IrPdPt [P3m1] was studied in r2SCAN, where its lightness (L*) equals 90, its redness (a*) equals -1, its colour coordinate b* equals 4 and its C*ab equals 4. PS₂SnY₄ [P2/m] was studied in r2SCAN, where its lightness (L*) equals 63, its redness (a*) equals 2, its colour coordinate b* equals -2 and its C*ab equals 3. Al₇Cu₅Zr [Imm2] was studied in r2SCAN, where its lightness (L*) equals 81, its redness (a*) equals 0.00, its colour coordinate b* equals 0.00 and its C*ab equals 1. CuGa₄Ni₂Y [R3̄m] was studied in r2SCAN, where its lightness (L*) equals 72, its redness (a*) equals 3, its colour coordinate b* equals -2 and its C*ab equals 4.